r²SCAN ΔSCF on r²SCAN+rVV10 geometries run on clean Si(100)-p(2×2) with buckled dimers, C atom (bonded to H and 2 C; one of 3 alike) of intact adsorbed pyridine, coverage 0.85 per nm² (remark: less sure, as electrons probably drifted into a level that the hole pulls down) finished: EB(C 1s) (adsorbate-free surface E_vac = 0, calibrated to one experimental line) = 290.50 eV